La$_2$Ir$_2$Ga (space group Immm) was studied in DFT (r2SCAN), where its first-neighbor distance r(Ir–Ga) equals 2.60 Å and its first-neighbor distance r(La–Ir) equals 3.05 Å. Within DFT (r2SCAN), Ba2ZrTcO6 (space group Fm-3m) is found to have a first-neighbor distance r(Tc–O) of 2.02 Å, a first-neighbor distance r(Zr–O) of 2.10 Å and a first-neighbor distance r(Ba–O) of 2.91 Å. Within DFT (r2SCAN), Ni5Zn6 (space group Immm) is found to have a first-neighbor distance r(Ni–Zn) of 2.42 Å. Within DFT (r2SCAN), CdZnO$_2$ (space group Pna2$_1$) is found to have a first-neighbor distance r(Zn–O) of 1.96 Å and a first-neighbor distance r(Cd–O) of 2.19 Å.